When tetragonal Mn2CuAl in P4mm, No. 99 is calculated with r2SCAN, the net magnetic moment is 0.1 μB/atom.
When PuBe13 in Fm-3c is calculated with r2SCAN, the net magnetic moment is 0.0 μB/atom.
We ran r2SCAN on orthorhombic Rb3TiF8 in Cmcm, No. 63 and found that its net magnetic moment is 0.1 μB/atom.
When trigonal Ce2NpO6 in P-3m1, No. 164 is calculated with r2SCAN+U, the net magnetic moment is 0.3 μB/atom.
When monoclinic Sc8Co2In in C2/m, No. 12 is calculated with r2SCAN, the net magnetic moment is 0.0 μB/atom.
We ran r2SCAN on monoclinic LaNi3P2 in C2/m, No. 12 and found that its net magnetic moment is 0.0 μB/atom.
We ran r2SCAN on tetragonal lithium hexafluororhodate(IV) (Li2RhF6) in P4_2/mnm, No. 136 and found that its net magnetic moment is 0.1 μB/atom.
When Rb2NpCl4F2 in C2/m is calculated with r2SCAN+U, the net magnetic moment is 0.3 μB/atom.